1. Nb₄ZnSnC₂ (P6̄m2): TM average DOS within approximately ±0.4 eV of the Fermi level 0.498 states/eV per atom
2. Cs₂ZrI₃Cl₃ (Fmm2), substitutional Te on the Cl site (site 2 of 2), with 16.7% tellurium: AM05 (remark: doubtful: it relaxed to a cell whose proportions differ from the given one's by over 8%) net spin magnetisation per cell 0.111 μ_B, maximum site-projected spin moment 0.074 μ_B
3. CaAl2Si2 (P63/mmc), Pb substituting for Si, 1 in 12: DFT (r2SCAN) average DOS within approximately ±0.4 eV of the Fermi level 0.156 states/eV per atom
4. Sn2Te3 (R-3m), sheet, 2 layers: rVV10 (remark: doubtful) average DOS within approximately ±0.2 eV of the Fermi level 0.602 states/eV per atom